Crystal  Space group  System  Method  Remark  Result
Pt2GeSi  P2_1/m, no. 11  -  PBEsol+SOC  -  density of states within about 0.2 eV of the Fermi energy 0.255 states/eV per atom
Na2TaNbO6  R3, no. 146  -  PBEsol  -  bulk modulus 128 GPa
LaBiFe2O6  R3, no. 146  +1.6% (0001) biaxial strain  PBEsol  -  magnetic moment 0.60 Bohr magnetons per atom
Ba2AuSbS4  Pmmm, no. 47  -  LAK  -  computed E_gap 0.00 eV
CrMnIr2B2  Amm2, no. 38  -  PBE  -  mean atomic volume 11.0 A^3/atom
Cu3F2Br4  I4/mmm, no. 139  -  PBE  doubtful  cell length c 7.748 Å
KBe2BO3H2  R32, no. 155  -  PBE  -  mass density 1.843 g/cm³; nearest-neighbor distance averaged over all atoms 1.569 Å; a-axis lattice constant 4.465 Å; cell length c 18.46 Å; average distance from the H site to its first coordination shell 1.455 Å
CdSnZnO3  Pmm2, no. 25  -  r2SCAN  -  a-axis lattice constant 3.560 Å; lattice parameter b 11.78 Å; cell length c 4.966 Å; mass density 5.493 g/cm³; nearest-neighbor distance averaged over all atoms 2.020 Å